crystal	functional	result
Br/Si$_{2}$Ge$_{1}$/H slab (ε = −2.6%, n$_{s}$ = 1.2×10¹³ electrons/cm²)	LDA (charged gate)	Stark shift of the gap -76 meV; capacitance-equivalent thickness 1.41 nm
H/Ge$_{2}$/CH3 under 2.5% compressive strain with an electron density of 1.2×10¹³ cm⁻²	LDA (rigid bands)	Stark shift of the gap -14 meV; gate voltage 2.14 V; capacitance-equivalent thickness 2.07 nm
F–Si$_{2}$Ge$_{2}$–H (strain ε = −1.7%, electron density n$_{2D}$ = 1.5×10¹³ cm⁻²)	LDA (rigid bands)	Stark shift of the gap -112 meV
NC|Si2|CN at +2% strain with 20×10¹² holes per cm²	LDA (charged gate)	Stark shift of the gap -2 meV; gate voltage -5.85 V; capacitance-equivalent thickness 1.65 nm